First-principles data

Compound; Symmetry; Case; lab value; Theory; Remark; Result
2H-WSSe; -; 2D sheet, 2-layer stack; -; HSE06@PBE; doubtful; ionization energy 4.5 eV
ordered Hf0.75Zr0.25O2; Pmm2; neutral zirconium antisite on the hafnium site (Zr_Hf) (site 1 of 2), 24-atom host supercell, chemical potentials taken from the elemental phases; -; MACE-MPA-0+D3(BJ) (machine-learned potential); -; formation energy 0.6 eV
MoSSe; P-3m1; 2D sheet, thickness 1 layer; -; r²SCAN+rVV10; doubtful: it includes the strain energy of another functional's geometry; formation energy -0.8 eV/atom
WGeSi; Cmcm; (001) surface, 11.6 Å film; -; DFT-PBE; -; surface energy 1.9 J/m2
M'-YTaO4; P2/c; neutral Ta vacancy, 24-atom cell; -; WC; -; largest spin moment on one atom 0.830 μB
B1 PbTe; -; neutral interstitial copper (Cu_i), 32-atom supercell, Pb-rich conditions; -; PET-OMat-S (machine-learned potential); -; formation energy 0.7 eV
Ti2PtNiGe2; R3m; (11-20) surface, 8.1 Å film; -; DFT-PBEsol; -; surface energy 2.2 J/m2
In3PAsSb; Imm2; (010) surface, 10.9 Å film; -; DFT-PBEsol; -; electron affinity 4.2 eV
Li4PbSe2I2; P4/mmm; neutral lead antisite on the iodine site (Pb_I) (8-fold site), calculated in a cell of 36 atoms; -; DFT-PBE; -; net spin moment of the cell 2.931 μB
rhombohedral BiFeO3; -; neutral oxygen vacancy (V_O), calculated in a cell of 40 atoms; -; DFT-PBEsol; -; "net spin moment of the cell 0.000 μB; largest spin moment on one atom 3.388 μB"
Ti8C5; R-3m; neutral titanium interstitial (Ti_i), calculated in a cell of 26 atoms; -; DFT-PBEsol; -; density of states within about 0.4 eV of the Fermi level 0.529 states/eV per atom
ordered Hf0.5Ti0.5O2; P21212; -; Hf0.5Ti0.5O2 (orthorhombic, Pbcn): optical gap = 3.42 eV (film, as deposited, indirect allowed transition, XPS Hf:Ti 0.48:0.52, optical absorption); DFT-HSE06; -; "calculated widest gap near the Fermi level 4.320 eV; calculated gap between filled and empty levels 4.320 eV"
ordered Sc0.5Al0.5N; P3m1; -; -; DFT-PBE; -; formation energy -1.4 eV/atom
rutile CrO2; -; scandium dopant on a chromium site (Sc_Cr), on 1 of 8 sublattice sites; -; DFT-HSE06; -; "net spin moment of the cell 13 μB; largest spin moment on one atom 2.376 μB"
In3GaTeSe3; P3m1; Bi substituting for Se (site 3 of 3), 1 in 12; -; DFT (LDA); doubtful: it includes the strain energy of another functional's geometry; substitution energy 1.9 eV
ordered CdSe0.25S0.5Te0.25; Pm; -; -; Stillinger-Weber (force field); -; "shear modulus (Hill average) 31.34 GPa; Young's modulus (Hill average) 78.70 GPa; highest zone-centre vibration of the computed cell 362.3 cm⁻¹; energy of mixing from Cd4S3Te and Cd4Se3Te in the Pmm2 structure 1.087 meV/atom; Poisson's ratio (Hill average) 0.256; longitudinal speed of sound in a polycrystal 4.200 km/s"
ordered YSc1.5Al0.5N3; Cm; -; -; DFT-PBE; -; hole mass (harmonic mean over directions) 0.591 m_e
ordered Hf0.5Zr0.5O2(010) surface; Pc; 10.6 Å thick film; -; DFT-PBEsol; -; ionization energy 7.0 eV
ordered K0.5Li0.5TaO3; R3; -; -; DFT-PBE; -; hole mass (harmonic mean over directions) 1.646 m_e
W4Cr(0001) surface; R-3m; 13.5 Å thick film; -; PW91; -; density of states within about 0.2 eV of the Fermi level 0.718 states/eV per atom
ordered Bi2Zn0.5Cd0.5S4; I-4; -; -; DFT-PBE; doubtful; mean electron effective mass 0.24 m_e
anatase-type ZrO2; I41/amd; -; ZrO2 (phase not stated): band gap = 5.8 eV; HSE06@PBE; -; "calculated widest gap near the Fermi level 5.845 eV; calculated gap between filled and empty levels 5.845 eV"
LuScSbBi; R3m; -; -; WC; -; formation energy -0.9 eV/atom
Mn2NiAg; P4/mmm; -; -; PW91; doubtful: it includes the strain energy of another functional's geometry; formation energy 0.1 eV/atom